Calculated properties

Crystal; Symmetry; Theory; Remark; Result
MoNbSrBaO₆; F4̄3m; r2SCAN meta-GGA; -; "density 6.31 g/cm3; energy of cohesion 6.21 eV/atom; Fermi-level density of states 0.068 per eV per atom"
Bi₆Au₂U; P3̄m1; r2SCAN meta-GGA; -; "density 10.78 g/cm3; formation energy with respect to competing phases 44 meV per atom; energy of cohesion 3.01 eV/atom; Fermi-level density of states 0.46 per eV per atom"
BeSc₃C; Pm3̄m; r2SCAN meta-GGA; -; ΔHf -0.29 eV/atom
MnNiI₄; R3̄m; HSE06 hybrid DFT; -; calculated energy band gap 2.21 eV
V₃TeCl₇; P3m1; r²SCAN+U+rVV10; -; "largest atomic magnetic moment 1.82 μB; μ0M 0.00 T; energetic preference for ferromagnetism over the lowest-lying alternative ordering -3 meV per magnetic atom"
Fe₃Hg₂O₂F₇; C2/m; PBE+U; -; ΔHf -2.06 eV/atom
NaBe2AlTe4; Pc; HSE06 hybrid DFT; -; calculated energy band gap 2.53 eV
BeMnSi; P4/nmm; r2SCAN meta-GGA; -; ΔHf -0.10 eV/atom
LiBH₄; Pmn2₁; r2SCAN meta-GGA; -; electronic contribution to the dielectric constant from r2SCAN 2.43
Ni₂GeSe₄; P4̄m2; r²SCAN+rVV10; -; average volume per atom 21.3 A^3/atom
UPO₄Cl; Cmcm; r²SCAN+U; -; ΔHf -2.89 eV/atom
Pt₃AgO₄; Pm3̄n; r2SCAN meta-GGA; the magnetic order is undecided; magnetization M 0.00 μB/atom
Na2ThSnSe4; P2/m; r²SCAN+rVV10; -; "density 5.47 g/cm3; formation energy with respect to competing phases 32 meV per atom; energy of cohesion 4.27 eV/atom"
Ni₄Na₃O₈; P2/m; r²SCAN+U; the magnetic order is undecided; "largest atomic magnetic moment 0.99 μB; μ0M 0.08 T; absolute DOS spin polarization at EF 99 %; energetic preference for ferromagnetism over the lowest-lying alternative ordering -3 meV per magnetic atom"
MnBa₂Cl₆; Fm3̄m; r²SCAN+U; -; ΔHf -2.42 eV/atom
Si₂CS₂; I4̄m2; HSEsol; -; average volume per atom 16.8 A^3/atom
ZnTi₂N MAX phase; -; DFT (PBE); -; ΔHf -1.03 eV/atom
Fr2NaAcCl6; Fm-3m; a fit to the RPA's screening (on r²SCAN's bands); -; range-separation parameter μ 1.22 Å⁻¹
CrMoF6; R-3; r2SCAN meta-GGA; -; ΔHf -2.86 eV/atom
VFeK₂S₄; P4₂22; HSE06 hybrid DFT; -; "largest atomic magnetic moment 3.47 μB; μ0M 0.00 T; energetic preference for ferromagnetism over the lowest-lying alternative ordering -2 meV per magnetic atom"
BePO₂F₃; Ima2; r2SCAN meta-GGA; -; "density 2.19 g/cm3; energy of cohesion 5.13 eV/atom"
AlOI; Pmmn; rev-vdW-DF2; -; magnetization M 0.00 μB/atom
Bi₂CaTe₂S₂; R3̄m; HSE06 with spin-orbit coupling; -; "HSE06 direct–fundamental gap difference including SOC 0.00 eV; HSE06 band gap reduction due to spin-orbit coupling 1.09 eV"
IrAgF₇; Imma; DFT (PBE); -; magnetization M 0.24 μB/atom